{"formula": "Ga4AlSb5", "sg": "I-4m2", "case": "Ge substituting for Sb (site 1 of 3), 1 in 15", "xc": "DFT-LDA", "remark": "doubtful: it includes the strain energy of another functional's geometry", "substitution energy E_sub [eV]": 0.67}
{"formula": "tetragonal Fe3Co3Ni", "sg": "No. 107", "case": "(110) slab, thickness t = 6.9 Å", "xc": "r2SCAN meta-GGA", "mean nearest-neighbour distance [angstrom]": 2.459, "separation of the film's two opposite outermost atomic planes [angstrom]": 5.325, "shortest nearest-neighbor distance [angstrom]": 2.435}
{"formula": "hexagonal Y2FeCo3", "sg": "No. 194", "case": "(10-10) slab, thickness t = 13.2 Å", "xc": "optPBE-vdW", "remark": "doubtful: it includes the strain energy of another functional's geometry", "surface energy per unit area [J/m²]": 1.43}
{"formula": "trigonal Ti2Rh3Cu", "sg": "No. 164", "xc": "r2SCAN meta-GGA", "V/N [Å3/atom]": 13.9}
{"formula": "trigonal WMoCuAl9", "sg": "No. 149", "case": "Al-site Sn (site 4 of 4), 1-in-27 replacement", "xc": "r2SCAN meta-GGA", "density of electronic states g(E) within roughly 0.4 eV on either side of the Fermi level [states/eV per atom]": 0.437}
{"formula": "trigonal Cd2ZnSe3", "sg": "No. 157", "xc": "r2SCAN meta-GGA", "V/N [Å3/atom]": 26.7}
{"formula": "BaCdOPo", "sg": "P63mc", "case": "neutral O vacancy, 32-atom cell, from the pure elements", "xc": "r2SCAN meta-GGA", "ΔE_f [eV]": 3.64}
{"formula": "hexagonal Sc3GaO", "sg": "No. 194", "case": "Ga-site In, 1-in-6 replacement", "xc": "DFT (PBEsol)", "density of electronic states g(E) within roughly 0.4 eV on either side of the Fermi level [states/eV per atom]": 0.799}
{"formula": "Ga2Al", "sg": "P4/mmm", "case": "(001) surface, 18.4 Å film", "xc": "HSE06 hybrid DFT", "density of electronic states g(E) within roughly 0.2 eV on either side of the Fermi level [states/eV per atom]": 0.296}
{"formula": "TiPdP", "case": "(001)-oriented film, ~11 Å thick, indexed on the ordered crystal's axes, outermost Ti replaced by Zr", "xc": "SOGGA", "workfunction [eV]": 3.47}
{"formula": "tetragonal La4Pt", "sg": "No. 87", "case": "Pt-site Ag, 1-in-5 replacement", "xc": "optB88-vdW", "density of electronic states g(E) within roughly 0.4 eV on either side of the Fermi level [states/eV per atom]": 1.412}
{"formula": "monoclinic Mo4S4Se3Te", "sg": "No. 8", "case": "neutral Te antisite on the Mo site (site 1 of 4), 24-atom simulation cell, with respect to the elemental phases", "xc": "rVV10", "ΔE_f [eV]": 5.44}